BaCd2CSe (P3m1), -1% biaxial strain in the (0001) plane, indexed on the ordered cell; DFT-HSE06; calculated widest band gap in the vicinity of the Fermi level 0.536 eV; calculated occupied-unoccupied gap 0.536 eV
SnGe2SSe2 (P3m1); PET-OMAD-S (machine-learned potential); V/N 22.5 A^3/atom
Co3Cu2(001) surface (Immm), 6.1 Å thick; DFT (LDA); γ_surf 3.28 J/m^2
Sc2S2Se (I-4m2); HSE06+D3(BJ); calculated band gap 1.27 eV
2H beta-GaSe, free-standing 2D crystal, thickness of 2 layers; r2SCAN+D3(BJ); energy of cleavage 0.26 J/m^2
HfSF2 (P4/mmm); HSE06@PBE; calculated widest band gap in the vicinity of the Fermi level 2.708 eV; calculated occupied-unoccupied gap 2.708 eV
KLaPdO3(100) surface (C2/m), 13.0 Å thick; MACE-MPA-0 (machine-learned potential); γ_surf 0.54 J/m^2
Ti2HfCN2 (P-3m1), neutral hafnium monovacancy (V_Hf), 24-atom supercell; LAK; electronic density of states near the Fermi level (within about 0.4 eV) 0.205 states/eV per atom
tetragonal LaVO4 (I41/amd), Zr substituting for V, 1 in 6; DFT-PBE (remark: doubtful); substitution energy 1.40 eV
SnSi2Ge3 (Cm), neutral tin interstitial (Sn_i), 36 atoms per supercell, pure elements as reference; PET-OMat-S (machine-learned potential); E_form 2.99 eV
Sn2SeS3 (P-3m1), free-standing 2D crystal, thickness of 3 layers; DFT (LDA) (remark: doubtful); harmonic mean of the directional hole effective masses 0.552 m0
Pb2ZrTiO6 (P4mm); PBEsol+U; V/N 13.5 A^3/atom
TaGe2 (P3_212), neutral interstitial hydrogen (H_i), 27-atom host supercell, Ta-rich regime; PET-MAD-S 1.6 (machine-learned potential); E_form 0.95 eV
PtPd3Si4 (Cmc2_1); DFT-PBEsol; V/N 14.7 A^3/atom
TiNbGe2 (Cmmm), (010) surface, 7.0 Å film; RPBE; work function Φ 3.54 eV
KAlF4(100) surface (I-4m2), 18.3 Å thick; HSE06@PBE; calculated smallest direct gap 8.305 eV
WPt3 (I4/mmm), (100) surface, 9.8 Å film; DFT-PBE; average distance from each atom to its closest neighbor 2.693 Å; distance between the top and bottom atomic planes of the slab 7.844 Å; shortest interatomic distance 2.609 Å
ThRu2Ge2 (I4/mmm); DFT-PBEsol; lowest optical phonon frequency at Γ (imaginary shown as negative) 89.24 cm⁻¹
CdZn5Te6 (P1), neutral Te vacancy (site 1 of 6), 24-atom cell, from the pure elements; DFT-r2SCAN; E_form 3.35 eV
PtCdSb3 (I4mm), free-standing 2D crystal, thickness of 2 layers; DFT-r2SCAN (remark: doubtful); work function Φ 4.53 eV
LiBSe2(11-20) surface (P3m1), 7.0 Å thick; DFT (LDA); calculated band gap 1.27 eV
TaNb3N4(11-20) surface (P-6m2), 5.9 Å thick; DFT-r2SCAN; work function Φ 3.86 eV
PtAgCu2 (Pmm2); DFT-r2SCAN; unit-cell parameter a 2.766 Å; cell length b 3.719 Å; lattice parameter c 5.449 Å
rock-salt ZnO(001) surface (Fm-3m), 6.4 Å thick; HSE06@PBE; calculated smallest direct gap 3.776 eV [measured: bulk ZnO (P63mc): band gap = 3.2 eV (300 K)]